monoclinic Ag2Al2Se3Te (space group C2, #5) was studied in DFT (PBEsol), where its hole mass (harmonic mean over directions) equals 0.283 m_e, its shear modulus (Hill average) equals 17.85 GPa, its Young's modulus (Hill average) equals 48.56 GPa, its Poisson's ratio (Hill average) equals 0.360 and its longitudinal speed of sound in a polycrystal equals 3.971 km/s.

Within TASK, tetragonal Mg2CdZnO4 (space group I-42m, #121) is found to have a hole mass (harmonic mean over directions) of 1.065 m_e.

RbKCa2Sb2 (space group P4mm) was studied in hybrid DFT (HSE06) (remark: doubtful), where its hole mass (harmonic mean over directions) equals 2.049 m_e.

Within mTASK, rhombohedral ordered MgS0.8Se0.2 (space group R3m, #160) is found to have a hole mass (harmonic mean over directions) of 0.856 m_e.

rhombohedral Ca2Zn3S5 (space group R3m, #160) was studied in DFT (PBEsol), where its hole mass (harmonic mean over directions) equals 0.597 m_e.

Within DFT (r2SCAN), rhombohedral ZnAlPS (space group R3m, #160) is found to have a hole mass (harmonic mean over directions) of 0.387 m_e.

tetragonal ZrGeO4 (space group I-4m2, #119) was studied in DFT (LDA) (remark: doubtful), where its hole mass (harmonic mean over directions) equals 5.160 m_e.

Cs2CaZn2Se3S (space group Cm) was studied in DFT (r2SCAN) (remark: doubtful), where its hole mass (harmonic mean over directions) equals 0.735 m_e.

Within DFT (PBEsol), trigonal Ca2MgTe3 (space group P-3m1, #164) is found to have a hole mass (harmonic mean over directions) of 0.327 m_e, a shear modulus (Hill average) of 25.74 GPa, a Young's modulus (Hill average) of 64.49 GPa, an elastic constant C11 of 74.98 GPa and an elastic constant C12 of 25.44 GPa.

Within DFT (r2SCAN), monoclinic Mg2HfGe3O10 (space group Cm, #8) is found to have a hole mass (harmonic mean over directions) of 2.487 m_e, a highest zone-centre vibration of the computed cell of 830.0 cm⁻¹ and an energy of mixing from MgGe2O5 and MgHf2O5 in the Cmcm structure of 32.51 meV/atom.

Within DFT (PBEsol), trigonal InGaAlP3 (space group P3m1, #156) is found to have a hole mass (harmonic mean over directions) of 0.237 m_e, a shear modulus (Hill average) of 41.94 GPa, a Young's modulus (Hill average) of 106.7 GPa, an elastic constant C11 of 139.4 GPa and an elastic constant C12 of 48.31 GPa.

Within DFT (r2SCAN), monoclinic BaAsPN4 (space group Cc, #9) is found to have a hole mass (harmonic mean over directions) of 2.392 m_e.